We ran r2SCAN+rVV10 on Br-substituted bixbyite In₂O₃(111) (initially bare, 0.6 O nm⁻² replaced, 2 Br for each) (surface unit cell of 1.78 nm²) (remark: from a provisional projection) and found that its average Br–In ICOHP of added Br bonded to 3 In is -2.47 eV and its ICOBI bond index of the Br–In bonds, averaged over added Br with In coordination number 3 is 0.37. When an InP(110) slab with 4.1 HBr per nm² adsorbed on its originally bare surface (surface unit cell of 1.47 nm²) is calculated with r2SCAN+rVV10 (remark: from a provisional projection), the average Br–In ICOHP of added Br bonded to 1 In is -5.26 eV and the ICOBI bond index of the Br–In bonds, averaged over added Br with In coordination number 1 is 0.87.